Task: estimate the LDA result for MgZnO2 (Pmma).
Answer: theoretical band gap 2.47 eV
Experiment gives Mg0.5Zn0.5O (alloy) a band gap of 4.5 eV (film).

Q: What does LDA give for Hf4IrAu (P4/mmm, #123)?
A: The theoretical band gap is 0.00 eV.

Q: What does HISS+SOC give for the (100) surface of RbNa4I5 (C2/m) (13.4 Å film)?
A: The theoretical band gap is 4.32 eV.

Q: What does HSE06 give for SrCo2PAs (I4mm)?
A: The theoretical band gap is 0.00 eV.

Task: estimate the LDA+U result for TbTl3 (Pm-3m, #221) (remark: not the ground state).
Answer: theoretical band gap 0.00 eV

Task: estimate the r2SCAN result for the (001) face of TiTa (P4/nmm, #129) (6.4 Å thick film).
Answer: theoretical band gap 0.00 eV

Task: estimate the HISS result for ZrICl (C2/m, #12).
Answer: theoretical band gap 1.21 eV

Q: What does HISS give for the (110) surface of CrTaC2 (P4/mmm) (4.3 Å film)?
A: The theoretical band gap is 0.00 eV.

Q: What does PBEsol give for the (100) surface of PdNi2 (Immm) (5.2 Å film)?
A: The theoretical band gap is 0.00 eV.

Q: What does BEEF-vdW give for GeCr2VSeS5 (P1)?
A: The theoretical band gap is 0.00 eV.

Task: estimate the PBEsol result for Pd2Cu2Sn (C2/m, #12).
Answer: theoretical band gap 0.00 eV

Q: What does HSE06 give for magnesium indium telluride (Ama2, #40)?
A: The theoretical band gap is 1.31 eV.